With r²SCAN+rVV10, we obtain for LaCoAl5 (space group P4/mmm) (at 6 GPa) a density of states within about 0.2 eV of the Fermi level of 0.246 states/eV per atom.

Calculations on IrO2 (space group P42/mnm) (-1% strain applied along the [110] axis) with mBEEF yield a density of states within about 0.2 eV of the Fermi level of 0.474 states/eV per atom, an energy relative to the unstrained cell of 1.829 meV/atom and a uniaxial stress, positive in tension of -4.923 GPa.

With HSE06, we obtain for InVO2 (space group R-3m) (shear strain of +1.5% between the [0001] and [1-100] directions) a density of states within about 0.2 eV of the Fermi level of 0.033 states/eV per atom, a spin polarisation near the Fermi level of -25.12 %, a largest spin moment on one atom of 1.669 μB, an energy relative to the unstrained cell of 0.405 meV/atom and a shear stress of 0.654 GPa.

With vdW-DF-cx, we obtain for LaPdBi2 (space group P4/nmm) a density of states within about 0.2 eV of the Fermi level of 0.657 states/eV per atom.

With LDA, we obtain for Co2TiSi2 (space group I4/mmm) a density of states within about 0.2 eV of the Fermi level of 0.532 states/eV per atom.

With r²SCAN+SOC, we obtain for Pd2Au2Sn (space group I4/mmm) (lattice fixed to that of Pd2Au2Al) a density of states within about 0.2 eV of the Fermi level of 0.327 states/eV per atom.

Calculations on HfTiCN (space group R3m) with r2SCAN yield a density of states within about 0.2 eV of the Fermi level of 0.296 states/eV per atom, a mean Fermi velocity of 6.762 10⁵ m/s, a Drude plasma energy (mean over directions) of 6.173 eV, a Drude plasma energy (in the basal plane) of 6.203 eV, a Drude plasma energy (along c) of 6.111 eV and a resistivity times mean free path, ρλ (mean over directions) of 9.705 10⁻¹⁶ Ω m².

With HSE06, we obtain for LaYPtPd (space group F-43m) a density of states within about 0.2 eV of the Fermi level of 0.522 states/eV per atom and a mean Fermi velocity of 6.914 10⁵ m/s.

With vdW-DF-cx, we obtain for TiWB2 (space group Amm2) a density of states within about 0.2 eV of the Fermi level of 0.214 states/eV per atom and a mean Fermi velocity of 4.619 10⁵ m/s.

With LAK, we obtain for ZrPtGe (space group P-62m) a density of states within about 0.2 eV of the Fermi level of 0.361 states/eV per atom.

Calculations on VAg (space group Pmma) with WC yield a density of states within about 0.2 eV of the Fermi level of 0.963 states/eV per atom and a mean Fermi velocity of 2.966 10⁵ m/s.

Calculations on Ta3Rh5 (space group Cmmm) with optB88-vdW yield a density of states within about 0.2 eV of the Fermi level of 0.798 states/eV per atom.